DFT results

rVV10 predicts that HI [Cmc21] (at 1 GPa) has a calculated minimum direct band gap of 3.319 eV.
GGA-PBEsol gives Mo1 O6 Zn3 [R3] a formation energy of -1.63 eV per atom.
DFT-LDA predicts that lithium thioindate (LiInS₂) [P-4m2] has a CBM effective mass of 0.22 m₀.
PBEsol+DMFT predicts that B1 Ca1 Ru2 Zn2 [P4/mmm] has a largest paramagnetic-state d-shell local moment at long times of 0.155 μB, an instantaneous d-shell moment (maximum over sites) of 1.400 μB and a mass enhancement m*/m of 1.211.
HSE gives Cd1 Hg3 S4 [P-43m] (fixed Hg₃ZnS₄ cell) a calculated minimum direct band gap of 0.932 eV.
GGA-PBEsol predicts that Ag1 S2 Sc1 [R-3m] has a C44 of 0.48 GPa.
HSE predicts that Be1 Se1 Te2 Zn2 [P3m1] has a calculated minimum direct band gap of 1.876 eV.
vdW-DF-cx predicts that Bi4 Se7 Sn1 [P-3m1] has a formation energy of -0.44 eV per atom.
r²SCAN predicts that Sn2Pb3Se2Te3 [R3m] has a unit cell dimension a of 4.474 Å, a lattice constant c of 54.76 Å, a D_calc of 7.345 g/cm^3, an avg. NN distance rNN of 3.127 Å, a min. Se–1NN distance of 3.039 Å and a distance from Se to its farthest first-shell neighbor of 3.118 Å.
r2SCAN+rVV10 gives Hg5S2SeTe2 [C2/m] (on the lattice of Sn5S2SeTe2) an average DOS within approximately ±0.2 eV of the Fermi level of 0.307 states/eV per atom.
HLE17 gives F6 Mo1 Sr1 [P312] (ε_biax = +1.6% in the (11-20) plane) a calculated Eg of 0.84 eV.
GGA-PBEsol predicts that BaPbSO6 [P312] (on the lattice of RaPbSO6) has a minimum optical phonon frequency ω_min at the Γ point (imaginary modes negative) of 80.59 cm^-1.
PET-OMAD-S (machine-learned potential) gives Ga1 In3 [Pm-3m] (fixed Mg₃Ga cell) (remark: without LO-TO splitting) a highest optical phonon frequency at Γ of 168 cm^-1.
optB86b-vdW predicts that CdHgBi2As2 [Pm] has an average DOS within approximately ±0.2 eV of the Fermi level of 0.360 states/eV per atom.
r2SCAN-L predicts that In2NP [Pmc21] has a formation energy of -0.13 eV per atom.
GGA-PBEsol predicts that Cu1 N1 Sr6 [C2/m] has a bulk modulus K of 19 GPa.